Crystal & Symmetry & System & Functional & Remark & Result \\
\hline
rhombohedral Ba3W2O9 & R-3c & V_{W} & r²SCAN with HSE06 band edges & further charges may be stable & ZPL (h⁺ capture at q = -2) 2.80 eV; Franck–Condon shift for hole capture at charge -2 1.32 eV; luminescence band maximum for radiative capture of a hole by the defect with charge -2 1.48 eV; emission FWHM at 300 K for hole capture in charge state -2 0.70 eV \\
scheelite LuVO4 & - & Cl_{O} & r²SCAN with HSE06 band edges & - & ZPL (h⁺ capture at q = 0) 2.85 eV; Franck–Condon shift for hole capture at charge 0 0.78 eV; average phonon energy ⟨ħω⟩ for hole trapping at a defect of charge 0 80 meV; Huang–Rhys factor S (lower bound, hole capture, q = 0) 9.7; crossing-point barrier for nonradiative multiphonon hole capture by the center in charge state 0 1.38 eV; luminescence band maximum for radiative capture of a hole by the defect with charge 0 2.07 eV \\
rutile GeO2 & P42/mnm & S_{O} & DD-RSH-CAM & - & ZPL position for electron capture by a center of charge +1 2.93 eV; reorganization energy for electron capture by the q = +1 defect 0.91 eV; mean phonon energy of the q → q − 1 electron-capture transition with q = +1 80 meV; lower bound on the electron–phonon coupling strength (Huang–Rhys S) for electron capture at defect charge +1 11.4; classical energy barrier to non-radiative electron capture by the defect in charge state +1 1.12 eV; PL peak position for radiative electron capture by the +1 charge state 2.02 eV \\
CaTiSiO5 & C2/c & Ti on Ca's site & r²SCAN with HSE06 band edges & further charges may be stable & ZPL (h⁺ capture at q = +1) 2.95 eV; Franck–Condon shift for hole capture at charge +1 1.27 eV; average phonon energy ⟨ħω⟩ for hole trapping at a defect of charge +1 60 meV; crossing-point barrier for nonradiative multiphonon hole capture by the center in charge state +1 0.56 eV; luminescence band maximum for radiative capture of a hole by the defect with charge +1 1.69 eV; emission FWHM at 300 K for hole capture in charge state +1 0.72 eV \\
trigonal BaCu2GeS4 & P3121 & Ge_{Cu} & r²SCAN with HSE06 band edges & - & ZPL (h⁺ capture at q = 0) 1.52 eV; Franck–Condon shift for hole capture at charge 0 0.46 eV; average phonon energy ⟨ħω⟩ for hole trapping at a defect of charge 0 19 meV; Huang–Rhys factor S (lower bound, hole capture, q = 0) 23.8; crossing-point barrier for nonradiative multiphonon hole capture by the center in charge state 0 0.61 eV; luminescence band maximum for radiative capture of a hole by the defect with charge 0 1.06 eV \\
orthorhombic In2GeS4 & Pnma & S_{In}, 4c site (0.07, 0.25, 0.1) & r²SCAN with HSE06 band edges & further charges may be stable & ZPL position for electron capture by a center of charge +1 0.70 eV; reorganization energy for electron capture by the q = +1 defect 0.86 eV; mean phonon energy of the q → q − 1 electron-capture transition with q = +1 16 meV; lower bound on the electron–phonon coupling strength (Huang–Rhys S) for electron capture at defect charge +1 55.1; classical energy barrier to non-radiative electron capture by the defect in charge state +1 0.01 eV \\
rhombohedral Ba3Lu4O9 & R3 & Cl_{O}, site 9b, x/a = 0.11, y/b = 0.76, z/c = 0.47 & HSE06 hybrid DFT & further charges may be stable & ZPL (h⁺ capture at q = 0) 4.34 eV; Franck–Condon shift for hole capture at charge 0 0.81 eV; average phonon energy ⟨ħω⟩ for hole trapping at a defect of charge 0 42 meV; Huang–Rhys factor S (lower bound, hole capture, q = 0) 19.6; crossing-point barrier for nonradiative multiphonon hole capture by the center in charge state 0 3.82 eV; luminescence band maximum for radiative capture of a hole by the defect with charge 0 3.53 eV \\
rhombohedral YOF & R-3m & interstitial W & DD-RSH-CAM & further charges may be stable & ZPL position for electron capture by a center of charge +3 4.75 eV; reorganization energy for electron capture by the q = +3 defect 0.98 eV; mean phonon energy of the q → q − 1 electron-capture transition with q = +3 62 meV; lower bound on the electron–phonon coupling strength (Huang–Rhys S) for electron capture at defect charge +3 15.8; classical energy barrier to non-radiative electron capture by the defect in charge state +3 3.60 eV; PL peak position for radiative electron capture by the +3 charge state 3.77 eV \\